DFT results

## rhombohedral NaCrSe$_{2}$ (R$\bar{3}$m), neutral point defect V$_\text{Cr}$, 28-atom cell, from the pure elements
DFT-LDA results
remark: doubtful: it includes the strain energy of another functional's geometry
energy of formation: 2.69 eV

## trigonal PtNi$_{2}$Cu$_{2}$Al$_{5}$ (P3m1), neutral point defect Al$_\text{Cu}$ (next to 7 Al, 3 Cu and 1 Pt), 30-atom cell, from the pure elements
MACE-MPA-0 (machine-learned potential) results
energy of formation: -0.23 eV

## SnSe$_{2}$, neutral point defect V$_\text{Sn}$ in a sheet, 36-atom cell, Sn-rich
SevenNet-l3i5 (machine-learned potential) results
energy of formation: 3.83 eV

## trigonal Nb$_{2}$VTiN$_{4}$ (P$\bar{3}$m1), neutral point defect Nb$_\text{V}$, 32-atom cell, from the pure elements
PET-OMat-S (machine-learned potential) results
energy of formation: 0.22 eV

## orthorhombic PtPdSi$_{2}$ (Pmn2$_{1}$), neutral point defect V$_\text{Si}$ (site 1 of 2), 32-atom cell, from the pure elements
rev-vdW-DF2 results
remark: doubtful: it includes the strain energy of another functional's geometry
energy of formation: 1.09 eV

## RuGa3 (P42/mnm), neutral Ga vacancy (3-fold site), 32-atom cell, Ru-rich
PET-MAD-S 1.6 (machine-learned potential) results
energy of formation: 1.73 eV

## GaSe, neutral point defect V$_\text{Ga}$ in a sheet, 36-atom cell, Se-rich
DFT (PBEsol) results
energy of formation: 1.65 eV

## tetragonal BiCuSeO (P4/nmm), neutral point defect V$_\text{Se}$, 32-atom cell, from the pure elements
DFT (PBE) results
energy of formation: 2.23 eV

## monoclinic Pt$_{7}$PdGeSi$_{7}$ (Pm), neutral point defect Ge$_\text{Pt}$ (site 3 of 5), 32-atom cell, from the pure elements
DFT (PBEsol) results
energy of formation: 3.07 eV

## Si2GeSn (P3m1), neutral Sn vacancy, 36-atom cell, from the pure elements
r2SCAN meta-GGA results
energy of formation: 2.96 eV

## triclinic Si$_{2}$GeC (P1), neutral point defect V$_\text{C}$ (site 2 of 3), 36-atom cell, from the pure elements
PW91 results
remark: doubtful: it includes the strain energy of another functional's geometry
energy of formation: 1.51 eV

## tetragonal Cd$_{2}$SSe (P$\bar{4}$m2), neutral point defect S$_\text{Se}$, 32-atom cell, from the pure elements
DFT (PBE) results
energy of formation: -0.05 eV

## ferroelectric NaNO$_{2}$, neutral point defect V$_\text{Na}$, 32-atom cell, from the pure elements
DFT (PBE) results
energy of formation: 3.92 eV

## PdNiAl3 (P3m1), neutral Al interstitial, 30-atom cell, from the pure elements
DFT-LDA results
remark: doubtful
energy of formation: 0.35 eV

## W$_{4}$S$_{3}$O$_{5}$, neutral point defect V$_\text{S}$ (site 1 of 2) in a sheet, 36-atom cell, from the pure elements
DFT-LDA results
remark: doubtful: it includes the strain energy of another functional's geometry
energy of formation: 3.07 eV

## NiSi3P4 (I-42m), neutral Ni-on-P antisite, 32-atom cell, from the pure elements
DFT (PBEsol) results
energy of formation: 1.40 eV

## orthorhombic InGaAlP$_{3}$ (Imm2), neutral point defect Al$_\text{i}$, 30-atom cell, from the pure elements
PET-OMAD-S+D3(BJ) (machine-learned potential) results
energy of formation: 2.15 eV

## hexagonal WMo$_{3}$N$_{4}$ (P$\bar{6}$m2), neutral point defect V$_\text{N}$ (next to 6 Mo), 32-atom cell, from the pure elements
RPBE results
remark: doubtful: it includes the strain energy of another functional's geometry
energy of formation: 1.27 eV

## monoclinic In$_{4}$AlAs$_{2}$Sb$_{3}$ (Cm), neutral point defect V$_\text{In}$ (site 3 of 4), 30-atom cell, from the pure elements
SevenNet-0 (machine-learned potential) results
energy of formation: 1.09 eV

## Si4GeC3 (P-43m), neutral C vacancy, 32-atom cell, from the pure elements
DFT (PBE) results
energy of formation: -0.87 eV

## monoclinic Mg$_{4}$CdSe$_{5}$ (Cm), neutral point defect Cd$_\text{Mg}$ (site 3 of 4), 30-atom cell, from the pure elements
DFT (PBE) results
energy of formation: 1.27 eV

## monoclinic Ga$_{2}$Al$_{3}$AsSb$_{4}$ (Cm), neutral point defect V$_\text{Sb}$ (site 2 of 4), 30-atom cell, from the pure elements
PET-OMat-S (machine-learned potential) results
energy of formation: 2.73 eV

## tetragonal VWMo$_{2}$Si$_{8}$ (I$\bar{4}$m2), neutral point defect Vac$_\text{Si}$ (next to 3 Mo, 5 Si and 2 W), 24-atom cell, from the pure elements
PW91 results
remark: doubtful: it includes the strain energy of another functional's geometry
energy of formation: 2.66 eV

## rhombohedral ScAl$_{3}$O$_{6}$ (R3), neutral point defect V$_\text{Al}$ (site 1 of 3), 40-atom cell, from the pure elements
MACE-MPA-0 (machine-learned potential) results
energy of formation: 11.46 eV

## trigonal W$_{2}$S$_{3}$Te (P3m1), neutral point defect V$_\text{W}$ (next to 3 S and 3 Te), 24-atom cell, from the pure elements
PBE+D3(BJ) results
energy of formation: 3.31 eV

## trigonal Hg$_{3}$Zn$_{3}$Se$_{3}$Te$_{2}$S (P31m), neutral point defect Hg$_\text{Zn}$, 36-atom cell, from the pure elements
RPBE results
remark: doubtful: it includes the strain energy of another functional's geometry
energy of formation: 0.89 eV

## orthorhombic PbSnO$_{3}$ (Cmcm), neutral point defect V$_\text{O}$ (site 2 of 2), 30-atom cell, from the pure elements
PBE+D3(BJ) results
energy of formation: 3.73 eV

## InGaAl2N4 (Pmm2), neutral Ga interstitial, 32-atom cell, from the pure elements
PBE+D3 results
remark: doubtful: it includes the strain energy of another functional's geometry
energy of formation: 7.39 eV

## Zr3Ta2C5 (C2/m), neutral C vacancy (site 2 of 3), 30-atom cell, from the pure elements
r2SCAN meta-GGA results
energy of formation: 0.85 eV

## hexagonal ScBiO$_{2}$S (P$\bar{6}$m2), neutral point defect V$_\text{O}$ (4-fold site), 30-atom cell, from the pure elements
LAK results
remark: doubtful: it includes the strain energy of another functional's geometry
energy of formation: 3.87 eV

## SnSi7 (P3m1), neutral Si vacancy (site 1 of 7), 32-atom cell, Sn-rich
SevenNet-0 (machine-learned potential) results
energy of formation: 2.41 eV

## triclinic CuSnF$_{6}$ (P$\bar{1}$), neutral point defect V$_\text{Cu}$, 32-atom cell, from the pure elements
SevenNet-l3i5 (machine-learned potential) results
energy of formation: 4.31 eV